DFT results

With r2SCAN + spin-orbit coupling, we obtain for tetragonal IrPdPt2 (P4/mmm, no. 123) an orbital moments (spins along c, Ir) of 0.078 μB, an orbital moments (spins along c, Pd) of 0.028 μB, an orbital moments (spins along c, Pt) of 0.034 μB, an orbital moments (spins along [110], Ir) of 0.049 μB, an orbital moments (spins along [110], Pd) of -0.001 μB and an orbital moments (spins along [110], Pt) of 0.045 μB. Calculations on CrNiRuRh (Pmmm) with r2SCAN + spin-orbit coupling yield an orbital moments (spins along a, Ru) of 0.086 μB and an orbital moments (spins along a, Rh) of 0.054 μB. Calculations on trigonal FeZnSb2 (P-3m1, no. 164) with r2SCAN + spin-orbit coupling yield an orbital moments (spins along a, Sb) of -0.001 μB, an orbital moments (spins along [0.50 1 0.45], Fe) of 0.087 μB and an orbital moments (spins along [0.50 1 0.45], Sb) of 0.006 μB. Calculations on tetragonal MnFe2Pd9 (P4/mmm, no. 123) with r2SCAN + spin-orbit coupling yield an orbital moments (spins along c, Mn) of 0.013 μB, an orbital moments (spins along c, Fe) of 0.062 μB, an orbital moments (spins along a, Mn) of 0.013 μB and an orbital moments (spins along a, Fe) of 0.061 μB. Calculations on FeIr (C2/m) with r2SCAN + spin-orbit coupling yield an orbital moments (spins along b, Ir) of 0.009 μB, an orbital moments (spins along [0.22 0 1], Fe) of 0.086 μB and an orbital moments (spins along [0.22 0 1], Ir) of 0.000 μB. With r2SCAN + spin-orbit coupling, we obtain for rhombohedral BaNiRh2 (R-3m, no. 166) an orbital moments (spins along c, Rh) of 0.030 μB and an orbital moments (spins along a, Rh) of 0.056 μB. With r2SCAN + spin-orbit coupling, we obtain for MgTi2FeIr2Al2 (P-4m2) an orbital moments (spins along c, Fe) of 0.065 μB and an orbital moments (spins along a, Fe) of 0.061 μB. Calculations on orthorhombic Nb2MoMn (Pmma, no. 51) with r2SCAN + spin-orbit coupling yield an orbital moments (spins along c, Mn) of 0.015 μB and an orbital moments (spins along b, Mn) of 0.009 μB. Calculations on monoclinic Li4Ca3Mn2N6 (C2/m, no. 12) with r2SCAN + spin-orbit coupling yield an orbital moments (spins along [−0.89 −0.04 1], Mn) of -0.018 μB and an orbital moments (spins along [−0.02 1 0.09], Mn) of 0.001 μB. Calculations on tetragonal CoNi2Pt (P4/mmm, no. 123) with r2SCAN + spin-orbit coupling yield an orbital moments (spins along a, Ni) of 0.034 μB. With r2SCAN + spin-orbit coupling, we obtain for monoclinic FeSiB (C2/m, no. 12) an orbital moments (spins along b, Fe) of 0.014 μB and an orbital moments (spins along [4 0 −3], Fe) of 0.017 μB. With r2SCAN + spin-orbit coupling, we obtain for tetragonal Mn6NiPt (P4/mmm, no. 123) an orbital moments (spins along a, Pt) of 0.026 μB. Calculations on tetragonal CoNi5Rh2 (I4/mmm, no. 139) with r2SCAN + spin-orbit coupling yield an orbital moments (spins along c, Rh) of 0.065 μB and an orbital moments (spins along a, Rh) of 0.070 μB. With r2SCAN + spin-orbit coupling, we obtain for monoclinic RbBaMnS4 (P21/m, no. 11) an orbital moments (spins along [1 0 0.53], Mn) of -0.005 μB. With r2SCAN + spin-orbit coupling, we obtain for tetragonal CsTl2MnBr5 (I4/mcm, no. 140) an orbital moments (spins along c, Mn) of 0.012 μB and an orbital moments (spins along a, Mn) of 0.016 μB. With r2SCAN + spin-orbit coupling, we obtain for monoclinic Sc2MnSi2 (C2/m, no. 12) an orbital moments (spins along b, Mn) of 0.013 μB and an orbital moments (spins along [1 0 0.87], Mn) of 0.010 μB. With r2SCAN + spin-orbit coupling, we obtain for orthorhombic LaMnNi4 (Cmmm, no. 65) an orbital moments (spins along a, La) of -0.008 μB, an orbital moments (spins along a, Mn) of 0.018 μB, an orbital moments (spins along c, La) of -0.008 μB and an orbital moments (spins along c, Mn) of 0.012 μB. Calculations on Rb3CaMn2Br9 (P-3m1) with r2SCAN + spin-orbit coupling yield an orbital moments (spins along c, Mn) of 0.013 μB and an orbital moments (spins along a, Mn) of 0.013 μB. Calculations on trigonal Ra3MnTa2O9 (P-3m1, no. 164) with r2SCAN + spin-orbit coupling yield an orbital moments (spins along [−0.15 −0.31 1], Mn) of 0.003 μB. With r2SCAN + spin-orbit coupling, we obtain for NiPt (R-3m) an orbital moments (spins along c, Ni) of 0.050 μB, an orbital moments (spins along c, Pt) of 0.028 μB and an orbital moments (spins along a, Ni) of 0.025 μB. Calculations on tetragonal MnFe3 (I4/mmm, no. 139) with r2SCAN + spin-orbit coupling yield an orbital moments (spins along c, Mn) of 0.005 μB and an orbital moments (spins along a, Mn) of 0.007 μB. Calculations on hexagonal Nb2CoZn3 (P63/mmc, no. 194) with r2SCAN + spin-orbit coupling yield an orbital moments (spins along c, Nb) of 0.007 μB. With r2SCAN + spin-orbit coupling, we obtain for NaPbMnCl6 (C2) an orbital moments (spins along [1 0 −0.94], Mn) of -0.006 μB and an orbital moments (spins along b, Mn) of 0.004 μB. With r2SCAN + spin-orbit coupling, we obtain for rhombohedral Cu2TcBr6 (R-3, no. 148) an orbital moments (spins along [1 0.55 −0.60], Cu) of 0.004 μB, an orbital moments (spins along [1 0.55 −0.60], Tc) of 0.034 μB, an orbital moments (spins along [1 0.55 −0.60], Br) of 0.003 μB, an orbital moments (spins along [0.06 1 0.02], Cu) of 0.002 μB, an orbital moments (spins along [0.06 1 0.02], Tc) of 0.048 μB and an orbital moments (spins along [0.06 1 0.02], Br) of 0.002 μB. With r2SCAN + spin-orbit coupling, we obtain for orthorhombic NbMnCoIr (Pmmm, no. 47) an orbital moments (spins along c, Mn) of 0.050 μB, an orbital moments (spins along c, Ir) of 0.023 μB, an orbital moments (spins along b, Nb) of -0.017 μB and an orbital moments (spins along b, Mn) of 0.037 μB. Calculations on rhombohedral Cs3K3MnBr8 (R-3m, no. 166) with r2SCAN + spin-orbit coupling yield an orbital moments (spins along c, Mn) of 0.012 μB and an orbital moments (spins along a, Mn) of 0.011 μB. With r2SCAN + spin-orbit coupling, we obtain for hexagonal TaMnB4 (P6/mmm, no. 191) an orbital moments (spins along c, Mn) of 0.028 μB and an orbital moments (spins along a, Mn) of 0.004 μB. With r2SCAN + spin-orbit coupling, we obtain for Mg3CoRh2Sn3 (P-62m) an orbital moments (spins along c, Co) of 0.071 μB. With r2SCAN + spin-orbit coupling, we obtain for monoclinic Fe5Co (C2/m, no. 12) an orbital moments (spins along [0.14 0 1], Co) of 0.067 μB. Calculations on tetragonal Sr2ZnRhO6 (I4/m, no. 87) with r2SCAN + spin-orbit coupling yield an orbital moments (spins along c, Rh) of 0.010 μB and an orbital moments (spins along [110], Rh) of 0.013 μB. Calculations on tetragonal Sc5Co2Te (I4/mcm, no. 140) with r2SCAN + spin-orbit coupling yield an orbital moments (spins along a, Co) of 0.037 μB. Calculations on tetragonal RaMn2As2 (I4/mmm, no. 139) with r2SCAN + spin-orbit coupling yield an orbital moments (spins along c, Mn) of 0.016 μB and an orbital moments (spins along a, Mn) of 0.013 μB.